Within r2SCAN meta-GGA, tetragonal YHfCu2 (P4/mmm) is found to have a ΔEf of -0.15 eV/atom.

Within r2SCAN+rVV10, monoclinic Tl3Pb2PuTe6 (C2/m) is found to have a shortest Pu–Te bond length of 3.05 angstrom, a shortest Pb–Te bond length of 3.22 angstrom and a shortest Tl–Te bond length of 3.30 angstrom.

monoclinic MnScSe3 (C2/m) was studied in r2SCAN meta-GGA, where its average Bader volume of Mn equals 11.5 Å³, its average Bader volume of Sc equals 10.8 Å³ and its average Bader volume of Se equals 31.0 Å³.

monoclinic Cs3NaTh2S6 (C2/m) was studied in r2SCAN+rVV10, where its main component Vzz of the EFG tensor at Na equals 0.38 ×10²¹ V/m², its quadrupole asymmetry parameter for sodium equals 0.51, its magnitude of e²qQ/h at the Na site equals 0.965 MHz, its highest zero-field quadrupole resonance frequency of the Na nuclei equals 0.503 MHz, its main component Vzz of the EFG tensor at Th equals 11.0 ×10²¹ V/m² and its quadrupole asymmetry parameter for thorium equals 0.10.